Computed values

formula  space group  system  functional  result
monoclinic Rb2PmYSe4  P2/m, No. 10  -  r2SCAN+rVV10  E(VB) − E(VB−1) 0.00 eV
orthorhombic Ba2LaSnS5  Cmc2_1, No. 36  119Sn Mössbauer effect  r2SCAN+rVV10  tin isomer shift referenced to SnO2 or CaSnO3 2.48 mm/s; QS(Sn) -1.54 mm/s; Vzz at the Sn nucleus 16.7 ×10²¹ V/m²; Sn-site field-gradient asymmetry parameter 0.84
rhombohedral Y8NiSe4S3  R-3m, No. 166  -  r2SCAN  magnitude of the S quadrupole coupling constant 2.38 MHz; highest S NQR frequency 1.33 MHz
orthorhombic Sc6Cu5Si  Cmmm, No. 65  -  r2SCAN  modulus of rigidity 47.7 GPa; E-modulus 123 GPa; Poisson ratio 0.29; volumetric mass density 4.99 g/cm3; incompressibility K 95.6 GPa; universal elastic anisotropy index 0.44
monoclinic CsTiSe2  C2/c, No. 15  -  r2SCAN+rVV10 shifted to the HSE06 gap  n (E ∥ b, λ = 589 nm) 2.12; refractive index n at 589 nm for polarisation normal to (100) 2.18; c-axis refractive index at 589 nm 2.68
tetragonal Ba2FeO3Br  P4/nmm, No. 129  -  r2SCAN+U+rVV10  me* in the ab plane 26 m_0
triclinic C19H13ClN2O2  P-1, No. 2  -  r2SCAN+rVV10  electron effective mass 13.00 m_0
tetragonal Ca5Bi3F  I4/mcm, No. 140  -  r2SCAN+rVV10  C11 72.8 GPa; C12 21.3 GPa; C13 27.4 GPa; C33 67.5 GPa; C44 27.2 GPa; C66 36.1 GPa
FrSb2Se4  P-1  -  r2SCAN+rVV10  average QTAIM atomic volume of Fr 39.9 Å3; average QTAIM atomic volume of Sb 25.3 Å3; average QTAIM atomic volume of Se 32.8 Å3
Ra2Mg3H10  C2/m  -  r2SCAN  closest Mg–H contact distance 1.89 Å; closest Ra–H contact distance 2.71 Å
rhombohedral NpPo  R-3m, No. 166  -  r2SCAN+rVV10  maximum ρλ over the transport axes 27.6 ×10⁻¹⁶ Ω m²
tetragonal TiCuSn2  P4/nmm, No. 129  -  r2SCAN  Drude plasma energy ħΩ_p 3.78 eV; rms Fermi velocity ⟨v_F²⟩^(1/2) 3.88 ×10⁵ m/s; figure of merit ρ0λ 14.3 ×10⁻¹⁶ Ω m²; smallest principal plasma frequency 3.10 eV; largest principal value of ωp 4.08 eV; product of bulk resistivity and mean free path (ρ0λ) along the optimal axis 12.7 ×10⁻¹⁶ Ω m²